Formula, Symmetry, Method, Volume [Å^3/atom]
orthorhombic Ca₂Sn, -, r2SCANh, 32
K3Pt3Si2Bi, P-62m, DFT-PBEsol, 22